Calculated properties

Ca2VO3 (P-3m1), (10-12)-oriented surface | r2SCAN+U | energy of adsorption of CO at a metal or metalloid ion site -1.16 eV
TiV2O4 (Cmmm), (201) surface, on: cation, u: V 3.5 | r2SCAN+U with 3.5 eV on V | energy of adsorption of CO at a metal or metalloid ion site -0.68 eV | energy of adsorption of H2O at a metal or metalloid ion site -0.79 eV | ΔΔE_ads(CO − H2O) at a metal/metalloid ion site 0.11 eV